First-principles data

When a sheet of MnSeTe (No. 156) (2 layers) is calculated with r²SCAN+rVV10, the net magnetization is 1.02 μB per atom.
We ran r²SCAN+D3(BJ)-ATM on the neutral N vacancy (V_N) (site 4 of 8) in ordered Sc0.25In0.125Al0.625N (No. 6) (32-atom cell) (remark: doubtful) and found that its theoretical max. energy gap near E_F is 1.379 eV.
We ran HSE06 on Y8GaSb3Te4 (R-3m) and found that its density of states N(E) averaged over approximately E_F ± 0.4 eV is 0.241 states/eV per atom.
When the neutral Cs vacancy (V_Cs) in CsNa2CuO2 (No. 139) (30-atom cell) is calculated with r²SCAN, the mean outward relaxation of the nearest neighbours around the defect is -0.071 angstrom and the largest displacement of a host atom is 0.208 angstrom.
We ran r²SCAN on MgCo6SbAs3 (No. 187) and found that its density of states N(E) averaged over approximately E_F ± 0.4 eV is 0.538 states/eV per atom, its spin polarisation near the Fermi level is -5.58 % and its highest spin moment of any atom is 1.233 μB.
We ran PBEsol on a neutral Ir-on-Mn antisite (Ir_Mn) in TaMnIrRh (No. 119) (32-atom cell) and found that its density of states N(E) averaged over approximately E_F ± 0.4 eV is 0.825 states/eV per atom, its spin polarisation near the Fermi level is 1.95 %, its net spin magnetisation per cell is 1.53 μB and its highest spin moment of any atom is 3.160 μB.
When a La-for-U substitution (La_U) in UReB3 (No. 194) (1 in 6) is calculated with PBEsol, the substitution energy is 1.48 eV.
We ran PBEsol on CrPt12Pd3 (No. 123) and found that its density of states N(E) averaged over approximately E_F ± 0.4 eV is 1.384 states/eV per atom, its spin polarisation near the Fermi level is 13.44 %, its Hill-averaged shear modulus G_H is 82.10 GPa, its Hill Young's modulus E_H is 223.4 GPa, its second-order elastic constant C11 is 343.9 GPa and its second-order elastic constant C12 is 232.5 GPa.
We ran B1WC on a neutral Sb-on-P antisite (Sb_P) (site 1 of 3) in ordered InP0.75Sb0.25 (No. 1) (32-atom cell) and found that its theoretical max. energy gap near E_F is 0.594 eV and its theoretical HOMO-LUMO gap is 0.594 eV.
When the (110) surface of LiGaO2 (I-42d) (6.3 Å film) is calculated with HISS, the theoretical bandgap energy is 5.28 eV. Experiment gives bulk LiGaO2 (orthorhombic, Pna21) a band gap of 5.6 eV.
We ran LDA on a neutral Sr-on-Ca antisite (Sr_Ca) in Na3Sr2CaSb2Bi (No. 38) (36-atom cell, from the pure elements) (remark: doubtful: it includes the strain energy of another functional's geometry) and found that its defect formation enthalpy ΔH_f is -0.34 eV.
We ran HSE12 on a sheet of ordered GaTe0.5Se0.5 (No. 12) (1 layer) and found that its conduction band minimum below the vacuum level is 3.57 eV.
When K2NaNbO4 (No. 82) is calculated with PBEsol, the lowest ω_opt(Γ) (< 0 if imaginary) is 84.75 1/cm.
We ran HSE06 on Sr2OTe (No. 129) and found that its a is 4.778 angstrom and its lattice parameter c is 9.521 angstrom.
When the neutral H interstitial (H_i) in SrMgCu2Si2 (No. 164) (24-atom cell) is calculated with HISS, the density of states N(E) averaged over approximately E_F ± 0.4 eV is 0.289 states/eV per atom.
We ran HSE06 on the (010) surface of La2InGe (Amm2) (9.2 Å film) and found that its density of states N(E) averaged over approximately E_F ± 0.2 eV is 0.811 states/eV per atom.